Calculated properties

Cd4Ta2O9 (space group P-3c1, trigonal) by hybrid DFT (HSE06) => calculated least direct gap 3.94 eV
Li4HgS3 (space group P-4m2, tetragonal) by HSEsol => calculated least direct gap 2.20 eV, density 3.84 g/cm³, energy above competing phases 22 meV/atom
Cr2Sn2S5 (space group P2/c, monoclinic) by HSE06+D3 => calculated least direct gap 1.31 eV, density 4.59 g/cm³
strontium hexafluorosilicate (space group R-3m, rhombohedral) by hybrid DFT (HSE06) => calculated least direct gap 10.07 eV
Ba3Ti3O6(BO3)2 (space group P-62m) by hybrid DFT (HSE06) => calculated least direct gap 4.19 eV
CaScAlSiO6 (space group P21/c) by hybrid DFT (HSE06) => calculated least direct gap 7.03 eV
KSrTiRuO6 (space group Pmmm, orthorhombic) by hybrid DFT (HSE06) => calculated least direct gap 2.47 eV
(CH4ON2)2(As4O6) (space group P-4m2) by HSE06+D3 => calculated least direct gap 5.07 eV, density 1.78 g/cm³
NiTcO3 (space group R-3, rhombohedral) by hybrid DFT (HSE06) => calculated least direct gap 3.17 eV, density 6.52 g/cm³
Hg2CdO2 (space group C2/m, monoclinic) by DFT (r2SCAN) => calculated least direct gap 0.96 eV
AuGe2O3(BO3) (space group Pnna) by DFT (r2SCAN) => calculated least direct gap 1.49 eV
MgNb2N4 (space group Ima2) by r²SCAN+rVV10 => calculated least direct gap 1.68 eV
FeNb2O7 (space group Cmmm) by r²SCAN+U+rVV10 => calculated least direct gap 1.25 eV
CuFe2O2F4 (space group P42/mnm) by hybrid DFT (HSE06) => calculated least direct gap 3.70 eV
CaTc(BO3)2 (space group R-3, rhombohedral) by hybrid DFT (HSE06) => calculated least direct gap 3.61 eV
CuZnGaS3 (space group C2221, orthorhombic) by hybrid DFT (HSE06) => calculated least direct gap 2.38 eV, calculated band gap with spin-orbit coupling 2.38 eV
Sr3PtTe4 (space group P21/m, monoclinic) by DFT (r2SCAN) => calculated least direct gap 1.11 eV
TiRuO4 (space group P21/c, monoclinic) by DFT (r2SCAN) => calculated least direct gap 0.38 eV
V2MoO6 (space group P42/mnm) by r²SCANh => calculated least direct gap 1.14 eV, density 5.21 g/cm³, energy above competing phases 15 meV/atom
ScTh2N3Se (space group R3m, rhombohedral) by hybrid DFT (HSE06) => calculated least direct gap 2.63 eV
Al4WO8 (space group P21/c, monoclinic) by hybrid DFT (HSE06) => calculated least direct gap 1.01 eV, density 5.93 g/cm³, energy above competing phases 47 meV/atom
BaZrSnO5 (space group P4/nmm, tetragonal) by DFT (r2SCAN) => calculated least direct gap 3.01 eV
LiBrF4 (space group P4/nmm, tetragonal) by hybrid DFT (HSE06) => calculated least direct gap 4.94 eV
C5HB2N2 (space group R-3m) by hybrid DFT (HSE06) => calculated least direct gap 3.97 eV